We ran DD-r2SCANH on In2Al3P3As2 (Cm) and found that its calculated maximum gap around the Fermi energy is 2.224 eV and its calculated energy gap between occupied and unoccupied states is 2.224 eV. We ran HSE06 hybrid DFT on an atomically thin sheet of Ca2MnI6 (P-31m) (2 layers) and found that its maximum spin magnetic moment on a single atom is 4.554 μ_B.